Calculated properties

magnesium oxide, chromium on the magnesium site (CrMg), charge +1, spin 3/2, about Oh symmetry, nucleus: Cr with 6 O at 2.02 Å, part of the defect and with the most spin by HSE06 (remark: not checked against measurements) -> ⁵³Cr quadrupole coupling constant 0.00 MHz